Simulation summary

1. unsaturated bond on a Si atom bonded to three O atoms, close to the interface of SiO2 on Si0.75Ge0.25(001) strained to match Si, 3.6 Å into the amorphous SiO2 from interface 2, total charge 0, reaction: Si• + H2O → Si-OH + H: r2SCAN+rVV10 (remark: one path at one site in one model; the bonds that change differ from those named; the released atom ends up bonded, not free; not checked against measurements) ΔE_FS vs. DB⁰ + H2O(g) -2.03 eV
2. monoclinic ZrO2, Pt substituting for Zr (Pt_Zr), net spin 2 μB at charge +2 and 1 μB at charge +1: DD-r2SCAN (remark: the same atoms are lower as another defect; the host also self-traps holes; such values missed their lab check) E_abs for hole photoemission to the valence band from q = +2 (vertical) 1.46 eV
3. Al-terminated Al3Ti(110) surface with one Al atom at 1.1 Å depth replaced by Pd: RPBE on rescaled rev-vdW-DF2 geometries (remark: the same calculation in rev-vdW-DF2 missed its lab check on pure metals) E_sub (Pd replacing Al, solid Pd and Al as references) -0.18 eV, solute segregation energy (zero at the corresponding site 4.0 Å deep, negative where this site is more stable) -0.63 eV
4. α-cristobalite SiO2(101) slab bearing 4.9 single silanols (≡Si-OH) per square nanometer of surface, band of the Hf-N stretch of NH bonded to Hf and N (mixed with the skeletal bend at NH bonded to Hf and N; one mode per cell) at the reacting site after the step O-HfCl3* + N2H4 → O-HfCl2(NHNH2)* + HCl (earlier: HfCl4 binds at O-H and loses Cl as HCl), 1.6 nm² cell: PBEsol (remark: not checked against measurements; another conformer than in r2SCAN+rVV10; the product may have lower forms; rough, from few k-points) IR intensity per cell summed over both in-plane directions 42 km/mol
5. vapor-phase ligand metathesis of B(CH2CH3)2(CH3) with Zn(C2H5)2 giving B(CH2CH3)3 and Zn(C2H5)(CH3): ωB97M-V//ωB97X-D3(BJ) (remark: not checked against measurements) enthalpy change at 298 K from the separated reactants to the singlet activated complex of step 1 of 2 13.9 kJ mol⁻¹
6. amorphous indium-gallium oxide (1:5 In:Ga), O atom (bonded to 1 In and 3 Ga; to 3 Ga without the defect; 3.33 Å from the defect) at an O vacancy (charge +2; the missing O was bonded to 3 Ga; nearest metals Ga at 1.8 Å, Ga at 2.3 Å, Ga at 2.4 Å, Ga at 2.5 Å and In at 3.5 Å): r2SCAN (remark: such values missed their lab check; a learned potential made the glass) nuclear quadrupole coupling constant C_Q of ¹⁷O 2.45 MHz, asymmetry parameter of the nuclear quadrupole interaction 0.77
7. alpha-Al2O3 (R-3c), O-site vacancy paired with Y substituting for Al (V_O–Y_Al), in its lowest form at each charge: r2SCAN (remark: not checked against measurements) lowest eigenvalue of the elastic dipole tensor in charge state +2, with the Fermi level at the VBM (positive for lattice expansion) 9.3 eV, elastic dipole tensor, middle principal component, q = +2, E_F at VBM, positive if the defect expands the lattice 13.6 eV, largest elastic dipole eigenvalue at charge +2, Fermi energy at the valence-band maximum (positive if the lattice expands) 35.5 eV
8. OH* dissociation into H* and O* on C-covered Rh(211) (7.5 C atoms nm⁻²), 1.07 nm² cell: harmonic transition-state theory on RPBE//rev-vdW-DF2 (remark: the surface itself rearranges; the search may have missed a lower arrangement of the layer; may include a further rebuilding of the surface) log10(k_1/s⁻¹), forward step, T = 200 °C -0.7, log10(k_1/s⁻¹), forward step, T = 300 °C 1.7, log10(k_1/s⁻¹), forward step, T = 400 °C 3.3, log10 of the reverse rate constant in s⁻¹ at 300 °C, per site at unit coverages 3.3
9. β-Ga2O3 (C2/m), Zn on Ga's site next to a vacancy of O, charge +1, on the O site with 3 Ga at 1.84 to 1.94 Å and the Ga site with 4 O at 1.84 to 1.87 Å, atom: O with 2 Ga at 1.82 to 1.90 Å and 1 Zn at 1.84 Å, 1.8 Å from the defect: r2SCAN ground-state Bader charge of O -1.28 e, O Bader charge variation ΔQ with respect to the perfect lattice 0.02 e
10. amorphous 10:1:1 indium-gallium-zinc oxide, O atom (bonded to 3 In; 2.44 Å from the defect) at an O vacancy (charge 0; the missing O was bonded to 2 In, 1 Ga and 1 Zn; nearest metals In at 1.4 Å, Ga at 1.7 Å, In at 2.5 Å, Zn at 2.6 Å and In at 3.5 Å): r2SCAN (remark: not checked against measurements; a learned potential made the glass; with the core hole its sign may differ) O 1s BE shift (initial state only) vs. mean O BE of the defect-free film -0.42 eV, ΔE_B(O 1s, initial state) with respect to the same site in the defect-free cell 0.21 eV
11. SiH2I2 adsorbed on Co/Si-terminated CoSi(100) precovered with 2.6 acac per nm², 1.56 nm² cell, acac: acetylacetonate: rev-vdW-DF2 (remark: this method missed its lab check on clean surfaces; it may split as it lands; an adsorbate has partly split; an adsorbed state may be short-lived; the clean surface's cell may differ in width) weakening of adsorption relative to the clean surface (positive if weaker) 1.40 eV
12. deposition of solid W from gaseous W(C6H6)2 and CH3CH2OH by W(C6H6)2 + 18 CH3CH2OH → W + 18 CH3CHO + 12 CH4, with all other species gaseous: rev-vdW-DF2 (remark: this method missed its lab check, putting depositions too far uphill) electronic reaction energy ΔE_r 0.65 eV, free energy of reaction, ΔG_r, at 200 °C and a partial pressure of 1 bar for each gas -9.75 eV, free energy of reaction, ΔG_r, at 300 °C and a partial pressure of 1 bar for each gas -11.49 eV, free energy of reaction, ΔG_r, at 400 °C and a partial pressure of 1 bar for each gas -13.23 eV
13. N-site-doped GaN (P63mc, [As]/([As]+[N]) = 2.78%, N_As = 1.2×10²¹ cm⁻³), periodic array of neutral dopants, at the undoped r2SCAN lattice, no spin-orbit coupling: TASK on r2SCAN geometries (remark: not checked against measurements) free-carrier-to-dopant ratio n_free/N_dop (carriers in host bands) 0.00
14. bare wurtzite ZnO(10-10), recoil ejection of Zn from the surface, kick along the outward normal to the Zn atom, which has 3 Zn-O bonds to the surface and lies 0.34 Å below the highest atom, 1.34 nm² cell at 0 K: RPBE on r2SCAN geometries (remark: not checked against measurements) energy to remove a neutral Zn atom to infinity without relaxation 4.79 eV
15. Ge(OH)F2-OSiH3 dissolved in water, before any attack on the bond shown by the dash: ωB97M-V/SMD//B3LYP-D4 Ge-O Wiberg bond order (bond to the leaving group) 0.81, IAO partial charge of the central Ge 1.94 e, leaving-oxygen IAO charge -0.97 e, highest occupied orbital eigenvalue ε_H -11.454 eV, ε_LUMO (orbital may be diffuse) 0.320 eV
16. iridium interstitial in amorphous Ta2O5, charge 0, mean over cells' lowest sites: r2SCAN (remark: not checked against measurements; a learned potential made the glass) heat of solution relative to bulk Ir 3.45 eV, insertion energy relative to an isolated Ir atom -3.65 eV